PET-OMAD-S (machine-learned potential) gives Ta$_{11}$W in Cmmm a G$_{H}$ of 30.06 GPa, a polycrystalline Young's modulus (Hill) of 85.48 GPa, a Voigt-Reuss-Hill Poisson ratio ν$_{VRH}$ of 0.422, a polycrystalline longitudinal elastic wave velocity v$_{l}$ of 3.596 km s⁻¹, a transverse sound velocity v$_{t}$ of the polycrystalline aggregate of 1.321 km s⁻¹ and a Θ$_{D}$ (elastic) of 172.1 K.
MACE-MPA-0 (machine-learned potential) gives ScRh$_{4}$Al$_{3}$ in R$\bar{3}$m (lattice fixed to that of ScRh$_{4}$Ga$_{3}$) a G$_{H}$ of 81.80 GPa, a polycrystalline Young's modulus (Hill) of 211.1 GPa, an elastic tensor component C$_{11}$ of 278.7 GPa, an elastic tensor component C$_{12}$ of 113.8 GPa, an elastic tensor component C$_{13}$ of 105.8 GPa and an elastic tensor component C$_{33}$ of 301.3 GPa.
PBEsol predicts that BeCd$_{3}$S$_{2}$Te$_{2}$ in R3m has a G$_{H}$ of 17.96 GPa, a polycrystalline Young's modulus (Hill) of 48.44 GPa, an elastic tensor component C$_{11}$ of 79.06 GPa, an elastic tensor component C$_{12}$ of 37.93 GPa, an elastic tensor component C$_{13}$ of 36.82 GPa and an elastic tensor component C$_{33}$ of 101.2 GPa.
PET-OMAD-S (machine-learned potential) gives As in Pm-3m a G$_{H}$ of 44.51 GPa, a polycrystalline Young's modulus (Hill) of 113.1 GPa, an elastic tensor component C$_{11}$ of 176.9 GPa, an elastic tensor component C$_{12}$ of 34.74 GPa, an elastic tensor component C$_{44}$ of 32.22 GPa and a Voigt-Reuss-Hill Poisson ratio ν$_{VRH}$ of 0.271. As measured, As (R-3m) has a Young's modulus of 39 GPa.
r²SCAN predicts that infinite-layer YNiO$_{2}$ in P4/mmm (remark: doubtful) has a G$_{H}$ of 76.62 GPa, a polycrystalline Young's modulus (Hill) of 200.4 GPa, an elastic tensor component C$_{11}$ of 387.8 GPa, an elastic tensor component C$_{12}$ of 155.9 GPa, an elastic tensor component C$_{13}$ of 60.13 GPa and an elastic tensor component C$_{33}$ of 283.2 GPa.
PET-MAD-S 1.6 (machine-learned potential) gives TaHfW2 in Fm-3m (on the lattice of TaNbW2) a G$_{H}$ of 56.04 GPa, a polycrystalline Young's modulus (Hill) of 153.8 GPa, an elastic tensor component C$_{11}$ of 252.2 GPa, an elastic tensor component C$_{12}$ of 175.8 GPa, an elastic tensor component C$_{44}$ of 72.47 GPa and a Voigt-Reuss-Hill Poisson ratio ν$_{VRH}$ of 0.373.
PET-MAD-S 1.6 (machine-learned potential) gives CdSb$_{2}$ in Pa$\bar{3}$ a G$_{H}$ of 4.67 GPa, a polycrystalline Young's modulus (Hill) of 13.50 GPa, an energy relative to the I4122 phase of 192.1 meV atom⁻¹, a Voigt-Reuss-Hill Poisson ratio ν$_{VRH}$ of 0.447, a polycrystalline longitudinal elastic wave velocity v$_{l}$ of 2.682 km s⁻¹ and a transverse sound velocity v$_{t}$ of the polycrystalline aggregate of 0.832 km s⁻¹.
PET-OMat-S (machine-learned potential) predicts that NaFeSb2O6 in R3 (remark: not the ground state) has a G$_{H}$ of 35.17 GPa, a polycrystalline Young's modulus (Hill) of 82.91 GPa, an elastic tensor component C$_{11}$ of 161.1 GPa, an elastic tensor component C$_{12}$ of 61.45 GPa, an elastic tensor component C$_{13}$ of 13.42 GPa and an elastic tensor component C$_{33}$ of 29.60 GPa.
WC gives Cu$_{2}$GeS$_{2}$Te in Imm2 a G$_{H}$ of 29.80 GPa, a polycrystalline Young's modulus (Hill) of 78.65 GPa, a Voigt-Reuss-Hill Poisson ratio ν$_{VRH}$ of 0.320, a polycrystalline longitudinal elastic wave velocity v$_{l}$ of 4.654 km s⁻¹, a transverse sound velocity v$_{t}$ of the polycrystalline aggregate of 2.397 km s⁻¹ and a Θ$_{D}$ (elastic) of 290.2 K.
PBEsol gives ordered K0.5Rb2.5AuBr2 in C2/m, No. 12 a G$_{H}$ of 6.38 GPa, a polycrystalline Young's modulus (Hill) of 16.47 GPa, a Voigt-Reuss-Hill Poisson ratio ν$_{VRH}$ of 0.290, a polycrystalline longitudinal elastic wave velocity v$_{l}$ of 2.285 km s⁻¹ and a transverse sound velocity v$_{t}$ of the polycrystalline aggregate of 1.243 km s⁻¹.
r²SCAN predicts that Ag$_{2}$CdGeS$_{4}$ in I$\bar{4}$2m has a G$_{H}$ of 16.17 GPa, a polycrystalline Young's modulus (Hill) of 44.63 GPa, an elastic tensor component C$_{11}$ of 75.16 GPa, an elastic tensor component C$_{12}$ of 56.48 GPa and an elastic tensor component C$_{13}$ of 54.00 GPa.
MACE-MPA-0 (machine-learned potential) predicts that Ga$_{3}$BN$_{2}$As$_{2}$ in Pm has a G$_{H}$ of 37.36 GPa, a polycrystalline Young's modulus (Hill) of 95.78 GPa, a Voigt-Reuss-Hill Poisson ratio ν$_{VRH}$ of 0.282, a polycrystalline longitudinal elastic wave velocity v$_{l}$ of 4.730 km s⁻¹, a transverse sound velocity v$_{t}$ of the polycrystalline aggregate of 2.608 km s⁻¹ and a Θ$_{D}$ (elastic) of 350.6 K.
PET-OMat-S (machine-learned potential) predicts that SmFeGe in P4/nmm has a G$_{H}$ of 35.88 GPa, a polycrystalline Young's modulus (Hill) of 93.03 GPa, an elastic tensor component C$_{11}$ of 154.2 GPa, an elastic tensor component C$_{12}$ of 42.50 GPa, an elastic tensor component C$_{13}$ of 59.36 GPa and an elastic tensor component C$_{33}$ of 80.64 GPa.
SOGGA11 gives GdCuO$_{2}$ in R$\bar{3}$m a G$_{H}$ of 31.47 GPa, a polycrystalline Young's modulus (Hill) of 85.35 GPa, an elastic tensor component C$_{11}$ of 148.3 GPa, an elastic tensor component C$_{12}$ of 55.88 GPa, an elastic tensor component C$_{13}$ of 70.63 GPa and an elastic tensor component C$_{33}$ of 219.7 GPa.
PET-OMat-S (machine-learned potential) gives Ni$_{5}$CuIn$_{9}$ in P31m a G$_{H}$ of 42.53 GPa, a polycrystalline Young's modulus (Hill) of 109.7 GPa, an elastic tensor component C$_{11}$ of 132.1 GPa, an elastic tensor component C$_{12}$ of 64.26 GPa, an elastic tensor component C$_{13}$ of 52.61 GPa and an elastic tensor component C$_{33}$ of 182.7 GPa.
SOGGA predicts that In$_{4}$AlP$_{2}$Sb$_{3}$ in Imm2 has a G$_{H}$ of 24.33 GPa, a polycrystalline Young's modulus (Hill) of 63.51 GPa, a Voigt-Reuss-Hill Poisson ratio ν$_{VRH}$ of 0.305, a Vickers hardness (empirical model) of 3.675 GPa, a polycrystalline longitudinal elastic wave velocity v$_{l}$ of 4.085 km s⁻¹ and a transverse sound velocity v$_{t}$ of the polycrystalline aggregate of 2.164 km s⁻¹.